Calculated properties

1. Sn2S3Te (R-3m), Cl substituting for Te, 1 in 4: PBEsol lattice parameter along the a axis 7.661 Å, length of lattice vector c 17.75 Å, avg. dopant–NN distance (3 neighbors) 2.809 Å, volumetric strain based on volume per atom -1.665 %
2. Ba2SnTiO6 (Fm-3m): PBE heat of formation -2.62 eV atom⁻¹
3. ordered GaTe0.25Se0.75 (Cm): LDA (remark: doubtful: it includes the strain energy of another functional's geometry) heat of formation -0.46 eV atom⁻¹
4. Cs2AgInBr5Cl (I4mm): PBEsol ω_max(Γ) of the simulation cell 223.4 cm^-1
5. (11-20)-oriented ZrNbC2 surface (R-3m), 8.0 Å film: MACE-MPA-0 (machine-learned potential) surface energy per unit area 2.86 J m-2
6. Pb4Hf2TiSnO12 (Imm2): PBEsol (remark: doubtful: it includes the strain energy of another functional's geometry) heat of formation -2.23 eV atom⁻¹
7. B2AsBi (P-4m2): PBE calculated band gap E_g 0.41 eV
8. (11-20)-oriented LaY surface (P-6m2), 8.9 Å film: PBE (remark: doubtful: it includes the strain energy of another functional's geometry) surface energy per unit area 0.82 J m-2
9. TaSnS2 (P6_3/mmc), neutral vacancy on the sulfur sublattice (VS), 32-atom cell, from the pure elements: PBEsol formation energy 3.54 eV
10. chalcopyrite AgInSe2, neutral copper interstitial defect (Cu_{i}), 32-atom cell, from the pure elements: r2SCAN+D3(BJ) (remark: doubtful: it includes the strain energy of another functional's geometry) formation energy 1.63 eV
11. Pt8In2As (P4/mmm), tin-for-indium substitution (SnIn), 1 in 8: r²SCAN lattice parameter along the a axis 4.012 Å, length of lattice vector c 11.20 Å, avg. dopant–NN distance (12 neighbors) 2.846 Å, volumetric strain based on volume per atom 0.051 %
12. ordered Na0.5Li0.5TaO3 (R3): LDA calculated band gap E_g 4.48 eV